compound & space group & case & functional & remark & result \\
\hline
Na3SbSeS3 & R3m & -2.25% biaxial strain in the (0001) plane & r²SCAN & - & lattice parameter a 9.851 Å; unit-cell parameter c 6.685 Å; ρ 3.244 g/cm³; mean nearest-neighbour (NN) spacing 2.577 Å; shortest S–neighbor distance in the first coordination shell 2.334 Å; longest S–neighbour distance in the first coordination sphere 2.334 Å \\
YScInN$_3$ & #156 & - & GW (G0W0@LDA) & - & theoretical smallest valence-to-conduction band gap at the same k-point 3.055 eV \\
Co$_3$Ge$_2$ & #187 & under uniaxial strain of -0.75% in the [0001] direction & CHGNet 0.3.0 (machine-learned potential) & - & ΔE vs. the undeformed cell 0.439 meV atom⁻¹; uniaxial stress σ (positive in tension) -1.565 GPa \\
CaIn$_2$SbP & #186 & - & SevenNet-0 (machine-learned potential) & without LO-TO splitting & highest phonon wavenumber at q = 0 (without LO–TO splitting) 204 cm-1 \\
InAg$_3$Li$_4$S$_4$ & #215 & - & MS2 & - & directionally averaged hole effective mass (harmonic mean) 1.242 m₀ \\
GeC & P3m1 & -4.5% biaxial strain in the (0001) plane & GGA-PBEsol & - & ΔE vs. the undeformed cell 81.85 meV atom⁻¹; mean in-plane stress σ$_∥$ (positive = tensile) -26.68 GPa \\
ordered Ge$_{0.3125}$Si$_{0.6875}$ & #6 & biaxially strained by -1% in the (010) plane & PET-OMAD-S (machine-learned potential) & - & ΔE vs. the undeformed cell 2.091 meV atom⁻¹; mean in-plane stress σ$_∥$ (positive = tensile) -1.646 GPa \\
ordered W$_{0.5}$Mo$_{0.5}$Se$_2$ & #164 & - & rev-vdW-DF2 & - & lattice parameter a 3.303 Å; unit-cell parameter c 26.11 Å; ρ 8.020 g/cm³; mean nearest-neighbour (NN) spacing 2.543 Å; shortest Se–neighbor distance in the first coordination shell 2.539 Å; longest Se–neighbour distance in the first coordination sphere 2.546 Å \\